Crystal; Symmetry; Case; Theory; Remark; Result
β-Si3N4(0001) (NH2: 6.0 nm⁻², NH: 6.0 nm⁻²); -; "band of the Hf-N stretch of NH2 bonded to Hf (mixed with the motion of the slab's own bonds; the higher in wavenumber of 2 such; one mode per cell) at the reacting site before the step N-HfCl(NH2)2* + NH3 → N-Hf(NH2)3* + HCl (earlier: HfCl4 binds at N-H and loses Cl as HCl, then NH3 replaces the grafted group's Cl with NH2, releasing HCl (twice)), cell area 1.5 nm²"; r²SCAN+rVV10; "such values missed their lab check in r2SCAN+rVV10; less sure, as it couples to atoms that were held"; vibrational frequency in the harmonic approximation 544 1/cm
4H-SiC; -; Va(Si)–Ge(Si) pair, h-site Si next to h-site Si, N↑ − N↓ equivalent to 3 μB with defect charge -1 and 2 μB with defect charge -2, not the ground-state form but a metastable one at charge -2; HISS + one-dimensional multiphonon theory with HSE06 coupling; "the spin is unsure; the pair isn't bound at some charges; from an extrapolated curve; such values missed their lab check badly, and real capture can be far faster"; direct nonradiative multiphonon electron capture cross section at T = 300 K, initial charge state -1 2.7e-18 cm²
gaseous GaCl2Br; -; name: bromodichlorogallium; G0W0@ωB97X-D3(BJ)//ωB97X-D3(BJ); not checked against measurements; "binding energy of occupied level 8 counted down from the HOMO, degenerate levels counted once 24.6 eV; binding energy of occupied level 9 counted down from the HOMO, degenerate levels counted once 25.1 eV; binding energy of occupied level 10 counted down from the HOMO, degenerate levels counted once 25.7 eV; binding energy of occupied level 11 counted down from the HOMO, degenerate levels counted once 28.4 eV; binding energy of occupied level 12 counted down from the HOMO, degenerate levels counted once 28.5 eV"
monoclinic ZrO2; P21/c; Pd on Zr's site, net spin 1 μB at charge +1 and 0 μB at charge 0; HSE06; "the same atoms are lower as another defect; such values missed their lab check"; "ħω_eff, charge state q = +1, along the +1/0 configuration coordinate 30 meV; structural relaxation energy of the q = 0 state from the atomic positions of the q = +1 state 1.04 eV; Huang–Rhys S of the final charge state 0 after a vertical transition at the geometry of charge state +1 26; ħω_eff, charge state q = 0, along the +1/0 configuration coordinate 33 meV; emission bandwidth at 0 K for electron capture by a center of charge +1 0.50 eV"